DFT (r2SCAN) gives HfAu5 (Cmmm, No. 65) an interband imaginary permittivity ε″ at 0.5 eV of 65, an interband imaginary permittivity ε″ at 0.75 eV of 43, an interband imaginary permittivity ε″ at 1 eV of 27, an interband imaginary permittivity ε″ at 1.25 eV of 19, an interband imaginary permittivity ε″ at 1.5 eV of 17 and an interband imaginary permittivity ε″ at 2 eV of 13.